Compound, Space group, Method, Result
TaMoIrRh, Pmmm, r2SCAN, DOS near E_F (about ±0.4 eV) 0.724 states/eV per atom
Cu3FeSe4, P-43m, PBEsol, magnetization M 0.38 μ_B/atom
Pd₄W, I4/m, PBEsol+DMFT, largest lasting magnetic moment of any d shell in the paramagnetic regime 0.023 μ_B; largest equal-time local magnetic moment of any d shell 0.769 μ_B; m*/m_band 1.028
TiCo2Al2, R3m, PBEsol, atomic volume 13.0 Å3/atom